Simulation summary

GaP (space group F-43m), 30° Shockley partial dislocation, Burgers vector 1/6⟨112⟩, line along ⟨110⟩, glide plane (111), core structure: glide set, with its core atoms paired along the line, dipole array with cores 19 Å apart by DFT-r2SCAN (remark: not checked against measurements) => E_core (r_c = b, mean of Ga and P cores) 0.165 eV/Å, average line energy of the Ga- and P-terminated dislocation cores, sum of core, elastic strain and fault terms 0.450 eV/Å, prelogarithmic energy factor 0.147 eV/Å, ΔV/L, averaged over the Ga and P cores 1.4 Å³/Å
SiC (space group P63mc), 30° Shockley partial on (0001), 4H polytype, Burgers vector 1/3⟨1-100⟩, line along ⟨11-20⟩, glide plane (0001), core structure: shuffle set, without the glide set's core column, dipole array with cores 17 Å apart by DFT-r2SCAN (remark: not checked against measurements; the cell has little or no gap, so it may not be converged) => E_core (r_c = b, mean of C and Si cores) 1.274 eV/Å, average line energy of the C- and Si-terminated dislocation cores, sum of core, elastic strain and fault terms 1.884 eV/Å
AlN (space group P63mc), TED, Burgers vector 1/3⟨11-20⟩, line along [0001], glide plane (1-100), core structure: 5/7 ring, dipole array with cores 18 Å apart by DFT-r2SCAN (remark: not checked against measurements; depends a little on where the elastic correction puts the line) => core energy for a core radius of one Burgers vector 1.497 eV/Å
Ge (space group Fd-3m), 60° perfect dislocation, Burgers vector 1/2⟨110⟩, line along ⟨110⟩, glide plane (111), core structure: shuffle set, reconstructed, split or spread over 6 Å, dipole array with cores 18 Å apart by DFT-r2SCAN (remark: not checked against measurements; the cell has little or no gap, so it may not be converged; a split core, whose energy depends on the cell; depends a little on where the elastic correction puts the line) => core energy for a core radius of one Burgers vector 0.245 eV/Å
AlP (space group F-43m), perfect screw dislocation, Burgers vector 1/2⟨110⟩, line along ⟨110⟩, core structure: shuffle set, in the middle of a six-membered ring, dipole array with cores 19 Å apart by DFT-r2SCAN (remark: not checked against measurements) => core energy for a core radius of one Burgers vector 0.486 eV/Å, E_core + E_el per unit length of dislocation 0.878 eV/Å, prelogarithmic energy factor 0.360 eV/Å, dislocation excess volume per unit length 0.2 Å³/Å
CdTe (space group F-43m), 30° Shockley partial dislocation, b = 1/6⟨112⟩, line direction ⟨110⟩, slip plane (111), lowest-energy core found, periodic dislocation dipole, core separation 22 Å by DFT-r2SCAN (remark: not checked against measurements) => E_core (r_c = b, mean of Cd and Te cores) 0.098 eV/Å, average line energy of the Cd- and Te-terminated dislocation cores, sum of core, elastic strain and fault terms 0.202 eV/Å, prelogarithmic energy factor 0.054 eV/Å, ΔV/L, averaged over the Cd and Te cores 1.3 Å³/Å
BAs (space group F-43m), 30° Shockley partial dislocation, Burgers vector 1/6⟨112⟩, line along ⟨110⟩, glide plane (111), core structure: shuffle set, without the glide set's core column, dipole array with cores 16 Å apart by DFT-r2SCAN (remark: not checked against measurements) => E_core (r_c = b, mean of As and B cores) 0.823 eV/Å, average line energy of the As- and B-terminated dislocation cores, sum of core, elastic strain and fault terms 1.307 eV/Å, prelogarithmic energy factor 0.262 eV/Å, ΔV/L, averaged over the As and B cores 3.2 Å³/Å
BP (space group F-43m), Frank partial of interstitial type, Burgers vector 1/3⟨111⟩, line along ⟨110⟩, fault plane (111), core structure: 5/7 ring, with every atom fourfold, dipole array with cores 16 Å apart by DFT-r2SCAN (remark: not checked against measurements; the cell has little or no gap, so it may not be converged) => E_core (r_c = b, mean of B and P cores) 1.767 eV/Å, average line energy of the B- and P-terminated dislocation cores, sum of core, elastic strain and fault terms 2.252 eV/Å